Calculated properties

With PBE+D3(BJ), we obtain for a two-dimensional structure of ordered MoS₁.₅Se₀.₅ in Cm (1-layer slab) a mean distance to the nearest neighbour of 2.421 Å, a height between the outermost atoms of 3.294 Å, a lattice constant a of 3.184 Å and a lattice constant b of 5.510 Å. With DFT-PBEsol, we obtain for NiSi (0 0 1) in Pmmn (18.7-Å-thick slab) a mean distance to the nearest neighbour of 2.331 Å, a distance between the film's outermost nuclei of 17.23 Å and a shortest distance between two atoms of 2.325 Å. With DFT-PBEsol, we obtain for the (10-10) surface of 6H-ZnS in P63mc (10.9 Å film) a mean distance to the nearest neighbour of 2.240 Å, a distance between the film's outermost nuclei of 10.36 Å and a shortest distance between two atoms of 2.086 Å. Calculations on Al₄CoRu (11-20) in R-3m (4.1-Å-thick slab) with DFT-PBE yield a mean distance to the nearest neighbour of 2.370 Å, a distance between the film's outermost nuclei of 2.307 Å and a shortest distance between two atoms of 2.338 Å. Calculations on CrSi (0 0 1) in P2₁3 (4.6-Å-thick slab) with DFT-PBE (remark: doubtful) yield a mean distance to the nearest neighbour of 2.262 Å, a distance between the film's outermost nuclei of 2.751 Å and a shortest distance between two atoms of 2.174 Å. Calculations on the (010) surface of Na3Ag2Cl5 in Immm (5.5 Å film) with DFT-PBEsol yield a mean distance to the nearest neighbour of 2.701 Å, a distance between the film's outermost nuclei of 3.477 Å and a shortest distance between two atoms of 2.658 Å. With DFT-PBE, we obtain for the (11-20) surface of GaAlAsSb in P3m1 (4.2 Å film) a mean distance to the nearest neighbour of 2.485 Å, a distance between the film's outermost nuclei of 2.902 Å and a shortest distance between two atoms of 2.429 Å. Calculations on ordered Sc₀.₆Al₀.₄N (1 1 0) in I4/mmm (4.3-Å-thick slab) with DFT-PBEsol yield a mean distance to the nearest neighbour of 2.046 Å, a distance between the film's outermost nuclei of 2.261 Å and a shortest distance between two atoms of 1.941 Å. Calculations on the (001) surface of Co2Cu in P2/m (6.2 Å film) with DFT-PBE yield a mean distance to the nearest neighbour of 2.434 Å, a distance between the film's outermost nuclei of 4.194 Å and a shortest distance between two atoms of 2.398 Å. Calculations on 2H-Au (0001) (7.3-Å-thick slab) with DFT-PBE yield a mean distance to the nearest neighbour of 2.922 Å, a distance between the film's outermost nuclei of 4.935 Å and a shortest distance between two atoms of 2.922 Å. With DFT-PBEsol, we obtain for hcp Ru (10-10) (9.3-Å-thick slab) a mean distance to the nearest neighbour of 2.595 Å, a distance between the film's outermost nuclei of 7.527 Å and a shortest distance between two atoms of 2.580 Å. With PBE+D3(BJ), we obtain for a two-dimensional structure of InS in P6₃/mmc (2 layers thick) a mean distance to the nearest neighbour of 2.534 Å, a height between the outermost atoms of 13.29 Å and a mean spacing of the layers of 8.110 Å.